Simulation summary

| Compound | Symmetry | System | Functional | Remark | Substitutional energy [eV] |
|---|---|---|---|---|---|
| Cu2ZnSiSe4 | Pmn21 | Cd substituting for Zn, 1 in 4 | r2SCAN+D3(BJ)-ATM | - | 0.19 |
| Sr2Pt6BSb | R-3m | C substituting for B, 1 in 4 | r²SCAN | - | 1.91 |
| SrCo₂C₂ | No. 139 | manganese replacing cobalt, substituted fraction x = 1/10 | HSE | doubtful: it includes the strain energy of another functional's geometry | 0.69 |
| CrHfAs₂ | No. 164 | tantalum replacing hafnium, substituted fraction x = 1/8 | GGA-PBEsol | - | 1.14 |